Crystal, Symmetry, Theory, Result
La2LuScO6, P-6m2, MACE-MPA-0 (machine-learned potential), lowest optical phonon at the zone centre (negative if imaginary) 66.79 cm⁻¹
As1 Cs2 H4 P1, Imm2, PET-OMat-S+D3(BJ) (machine-learned potential), shear modulus (Hill average) 8.48 GPa; Young's modulus (Hill average) 20.82 GPa; highest zone-centre vibration of the computed cell 2227 cm⁻¹; Poisson's ratio (Hill average) 0.228; longitudinal speed of sound in a polycrystal 2.620 km/s; transverse speed of sound in a polycrystal 1.556 km/s